Formula  Symmetry  Functional  Remark  ΔE$_f$ [eV per atom]
TiCr2MnO8  Cm  N12  doubtful: it includes the strain energy of another functional's geometry  -2.0
Sc2Se  P63mc  SCAN  doubtful: it includes the strain energy of another functional's geometry  -1.1
MgAlAsSe  R3m  r²SCAN  -  -1.0
Sn$_2$Ba$_3$O$_7$  Cmmm  mBEEF  doubtful: it includes the strain energy of another functional's geometry  -2.5
Y$_3$Te$_2$S$_2$  C2/m  r²SCAN  doubtful: it includes the strain energy of another functional's geometry  -2.0
SrAu3Pb  P4/nmm  GAM  doubtful: it includes the strain energy of another functional's geometry  -0.1
PbYb$_3$C  Pm$\bar{3}$m  r²SCAN  -  -0.4
AgCaAs$_2$  P4/nmm  SOGGA  -  -0.5
CoMn  Pnma  GGA-PBEsol  -  -0.1
Al$_7$P$_2$As$_3$Sb$_2$  Cm  DFT-LDA  doubtful: it includes the strain energy of another functional's geometry  -0.4
Au$_3$Ni$_4$  I4/mmm  BEEF-vdW  doubtful: it relaxed to a cell whose proportions differ from the given one's by over 8%  0.1
Co2CuSi2  R3m  GGA-PBEsol  -  -0.3